| formula | space group | functional | remark | mixing enthalpy with respect to Immm Ag6Cu and Immm Au6Cu [meV/atom] |
|---|---|---|---|---|
| AgAu5Cu | Imm2, orthorhombic | PBEsol | doubtful: the cell and its end members may not have kept one structure | -13.76 |